Calculated properties

With r²SCAN ΔSCF, we obtain for a vacancy of O in alpha-Al2O3 in R-3c (charge 0, atom: Al with 5 O at 1.87 to 2.05 Å, 1.8 Å from the defect) (remark: such values missed their lab check, which had only other elements) a binding-energy shift of the Al 2p photoemission peak from its position in the defect-free material of -0.54 eV, an Al 2p BE shift due to initial-state effects, relative to the perfect lattice of 0.03 eV and a final-state contribution to the Al 2p core-level shift relative to the perfect crystal of -0.57 eV.
Calculations on a vacant N site paired with Mg on the Al site in AlN (charge +2, atom: Al with 4 N at 1.83 to 2.20 Å and 1 Al at 2.63 Å, 2.6 Å from the defect) with r²SCAN ΔSCF (remark: such values missed their lab check, which had only other elements) yield a binding-energy shift of the Al 2p photoemission peak from its position in the defect-free material of 1.39 eV, an Al 2p BE shift due to initial-state effects, relative to the perfect lattice of 1.39 eV and a final-state contribution to the Al 2p core-level shift relative to the perfect crystal of 0.00 eV.